DFT results

the reaction CCCHCHCCHO* + O* → CCCHCHCCO* + OH* on Mo(111) | harmonic transition-state theory on r2SCAN+rVV10//rev-vdW-DF2 (remark: the same calculation in rev-vdW-DF2 missed its lab check on barriers) | log10 k_fwd (s⁻¹ per site, unit coverages) at 200 °C: 3.2 | log10 k_fwd (s⁻¹ per site, unit coverages) at 300 °C: 5.0 | log10 k_fwd (s⁻¹ per site, unit coverages) at 400 °C: 6.3 | log10(k_rev/s⁻¹) at 300 °C, per site at unit coverages: 4.2
*NHN → *N₂ + *H over Ru(101̄5) | harmonic transition-state theory on optB88-vdW//rev-vdW-DF2 (remark: the same calculation in rev-vdW-DF2 missed its lab check on barriers) | decadic logarithm of the forward rate coefficient in s⁻¹ at 200 °C: 3.3 | decadic logarithm of the forward rate coefficient in s⁻¹ at 300 °C: 5.1 | decadic logarithm of the forward rate coefficient in s⁻¹ at 400 °C: 6.3 | log10(k_rev/s⁻¹) at 300 °C, per site at unit coverages: 1.6
surface step NH₃* + O* → NH₂* + OH* on the (211) face of rhodium | harmonic transition-state theory on r2SCAN+rVV10//rev-vdW-DF2 (remark: the same calculation in rev-vdW-DF2 missed its lab check on barriers; a lower minimum lies just before the saddle; the slab's lower magnetic state isn't used) | log10 k_fwd (s⁻¹ per site, unit coverages) at 200 °C: 5.2 | log10 k_fwd (s⁻¹ per site, unit coverages) at 300 °C: 6.4 | log10 k_fwd (s⁻¹ per site, unit coverages) at 400 °C: 7.2
the reaction Ir(hfac)(CO)2* → Ir(CF3C(O)CC(CF3)O)(CO)2* + H* on Ir(111), hfac: hexafluoroacetylacetonate | harmonic transition-state theory on r2SCAN+rVV10//rev-vdW-DF2 (remark: the same calculation in rev-vdW-DF2 missed its lab check on barriers) | decadic logarithm of the forward rate coefficient in s⁻¹ at 200 °C: 3.7 | decadic logarithm of the forward rate coefficient in s⁻¹ at 300 °C: 5.4 | decadic logarithm of the forward rate coefficient in s⁻¹ at 400 °C: 6.7 | log10(k_rev/s⁻¹) at 300 °C, per site at unit coverages: 2.8 | log10 of the reaction probability per incident gas molecule at 300 °C: 0.0